When the ligand-exchange pathway from SiCl4 + AlH3 to SiHCl3 + AlH2Cl in the gas phase is calculated with PW6B95-D3(BJ)//ωB97X-D3(BJ) (remark: not checked against measurements), the reaction enthalpy ΔH_r (298 K) is -77.0 kJ mol⁻¹. We ran ωB97M-V//ωB97X-D3(BJ) on the gas-phase protolysis Ru(C2H5)Cp(CO)2 + HCOOH → Ru(HCOO)Cp(CO)2 + C2H6 (remark: this method missed its lab check on transition metals' reaction enthalpies) and found that its reaction enthalpy ΔH_r (298 K) is -56.5 kJ mol⁻¹, its free enthalpy of reaction Δ_rG at 100 °C and 1 bar is -48.8 kJ mol⁻¹, its free enthalpy of reaction Δ_rG at 200 °C and 1 bar is -46.6 kJ mol⁻¹, its free enthalpy of reaction Δ_rG at 300 °C and 1 bar is -44.4 kJ mol⁻¹ and its free enthalpy of reaction Δ_rG at 400 °C and 1 bar is -42.2 kJ mol⁻¹.